Simulation summary

PBEsol+SOC gives tetragonal PbTiO3 in No. 99 a calculated widest DOS gap near the Fermi level E_F of 1.863 eV and a calculated energy gap between occupied and unoccupied states of 1.863 eV.

HSE06 gives a (101)-oriented surface of MgLa2P2 in No. 127 (10.6 Å slab) an EA of 2.96 eV.